Calculated properties

CdZn2O3 in Fmmm / PBEsol (remark: doubtful: it relaxed to a cell whose proportions differ from the given one's by over 8%) / electronic DOS in a window of about ±0.4 eV centered on the Fermi energy: 0.106 states/eV per atom
BaCrS3 in P63/mmc, Yb substituting for Ba, 25% Yb / r2SCAN (remark: 4f moments left out) / electronic DOS in a window of about ±0.4 eV centered on the Fermi energy: 0.569 states/eV per atom / electron spin polarization in an energy window around E<sub>F</sub>: 69.64 % / total spin magnetic moment of the cell: 9.132 Bohr magnetons / largest atomic spin magnetic moment: 2.695 Bohr magnetons
ScGe in Pnma, #62 / LDA / electronic DOS in a window of about ±0.4 eV centered on the Fermi energy: 0.516 states/eV per atom
Nb<sub>3</sub>V<sub>8</sub>Al in P3m1, #156, substitutional titanium impurity at the vanadium site (site 2 of 4), 1 out of 24 / r2SCAN / electronic DOS in a window of about ±0.4 eV centered on the Fermi energy: 1.105 states/eV per atom